Si–C bond cleavage by aqueous HF2⁻ in the low-k organosilicate cluster model Si(OH)3-CH3 (4 additional explicit water molecules, 1 M etchant, direct pathway without an adduct, not the lowest path found) was studied in DLPNO-CCSD(T)/CBS//B3LYP-D4 plus ωB97M-V/SMD solvation (remark: this method missed its lab check), where its activation free energy at 25 °C (largest rise from the reactants or any earlier minimum) equals 165.6 kJ/mol.